{"compound": "orthorhombic Sr3InAlSi2 (010) surface", "space_group": "Imm2", "system": "4.8 Å film", "method": "r²SCAN+SOC", "DOS near E_F (about ±0.2 eV) [states/eV per atom]": 0.892}
{"compound": "orthorhombic Ba6Mg2In (010) surface", "space_group": "Fmmm", "system": "14.9 Å film", "method": "r²SCAN+SOC", "remark": "doubtful: it includes the strain energy of another functional's geometry", "surface energy per unit area [J/m²]": 0.2}
{"compound": "YLuF6", "space_group": "Fm-3m", "system": "neutral F vacancy, 32-atom cell, from the pure elements", "method": "SevenNet-0 (machine-learned potential)", "E_f [eV]": 5.8}
{"compound": "YIr6Ge3Si", "space_group": "P-6m2", "system": "neutral Ir interstitial, 33-atom cell", "method": "PBEsol", "DOS near E_F (about ±0.4 eV) [states/eV per atom]": 0.375}
{"compound": "rhombohedral GaAl2BAs4", "space_group": "R3m", "system": "Ge replacing Ga (GeGa), 1 in 4", "method": "r²SCAN+D3(BJ)", "remark": "doubtful: it includes the strain energy of another functional's geometry", "substitutional energy [eV]": 1.6}
{"compound": "orthorhombic ordered W0.5Mo0.5S2", "space_group": "Cmm2", "system": "freestanding sheet, 4 layers", "method": "BEEF-vdW", "ionisation energy [eV]": 5.6}
{"compound": "tetragonal MnPd6Sb", "space_group": "P4/mmm", "method": "r²SCAN", "cell volume per atom [Å^3/atom]": 16}
{"compound": "V2GaC MAX phase", "system": "Se replacing C (Se_C), 1 in 8", "method": "HSE06", "DOS near E_F (about ±0.4 eV) [states/eV per atom]": 0.465}
{"compound": "orthorhombic HfCoSi3 (010) surface", "space_group": "Cmmm", "system": "10.2 Å film", "method": "HSE06", "E_vac − E_F [eV]": 5.2}
{"compound": "tetragonal HfZrMoZn", "space_group": "P4mm", "method": "MACE-MPA-0 (machine-learned potential)", "bulk elastic modulus [GPa]": 117}
{"compound": "HfTaTi2Se8", "space_group": "Cm", "method": "BEEF-vdW", "DOS near E_F (about ±0.4 eV) [states/eV per atom]": 0.416}
{"compound": "cubic Ti2MoCu (110) surface", "space_group": "Fm-3m", "system": "8.7 Å film", "method": "LDA", "remark": "doubtful: it includes the strain energy of another functional's geometry", "surface energy per unit area [J/m²]": 2.4}
{"compound": "Zn15CdS10Te6", "space_group": "P3m1", "system": "far pair", "method": "HSE06", "lattice parameter along the a axis [Å]": 8.107, "unit-cell parameter c [Å]": 26.48, "minimum Cd–Cd separation [Å]": 6.123}
{"compound": "tetragonal Sr2YRh4Sb3", "space_group": "P-4m2", "system": "neutral native Sb interstitial (Sb_i), 30-atom cell", "method": "r²SCAN", "maximum host-atom displacement Δr_max [Å]": 1.334}
{"compound": "trigonal MgLaNi2As2", "space_group": "P-3m1", "method": "PBEsol", "cell volume per atom [Å^3/atom]": 17}
{"compound": "TaWReS6", "system": "Cl replacing S (ClS) (next to 1 Re and 2 W) in a sheet, 1 in 30", "method": "TM", "net spin magnetisation per cell [μ_B]": 1, "maximum site-projected spin moment [μ_B]": 0.668}